Calculated properties

Calculations on an O atom (bonded to 1 In, 1 Ga and 1 Zn; 3.68 Å from the defect) at interstitial H (charge -1; as a hydroxyl; nearest metals Zn at 2.5 Å, In at 2.7 Å, Zn at 2.7 Å, Ga at 3.0 Å and Zn at 3.2 Å) in low-density amorphous InGaZnO₄ (5.24 g/cm³) with r²SCAN (remark: such values missed their lab check; a learned potential made the glass; metals trap two of the electrons, and in HSE06 such forms are almost never as stable as charge +1; includes a lasting rearrangement of the glass) yield a C_Q (e²qQ/h) of ¹⁷O of 4.93 MHz and an EFG tensor asymmetry of 0.41.